adsorbed Pt monomer on Ti(0001) stretched biaxially by 3% | PBEsol | distance to the closest Ti atom at the transition state for the easiest surface hop 2.45 Å | vertical distance above the clean surface's outermost atom at the saddle of the minimum-barrier hop 1.74 Å | magnitude of the Hirshfeld atomic spin population N↑ − N↓ of the adatom at the easiest hop's saddle point 0.00 μ_B